First-principles data

Calculations on the reaction HfCp(NMe2)3 → C11H22HfN3* + H* (by C-H scission; HfCp(NMe2)3 = (cyclopentadienyl)tris(dimethylamido)hafnium) at a full inhibitor layer of pivalic acid (bound by tBuCOOH → C5H9O2* + ½ H2; 3.8 per nm²), less one molecule per cell, on bare (0001) face of ruthenium (surface cell area 1.57 nm²) with r2SCAN+rVV10 (remark: an unconfirmed saddle; the inhibitors move aside, over an unknown barrier) yield a Bader charge of the reacting Ru atom at the transition state of 0.07 e, a Bader charge of the reacting C atom at the transition state of -0.26 e and a Bader charge of the reacting H atom at the transition state of -0.03 e.